DFT results

r2SCAN+rVV10 predicts that a neutral protactinium-site vacancy (V_Pa) in tetragonal PaCl4 (space group I4_1/amd, #141) (Pa-rich) has a formation energy of 6.46 eV.
HSE06 gives a (310)-oriented monoclinic Sr2Cu2S3 surface (space group C2/m, #12) (outermost layer Cu, subsurface Sr, from the bulk band edges) an electron affinity of 2.59 eV.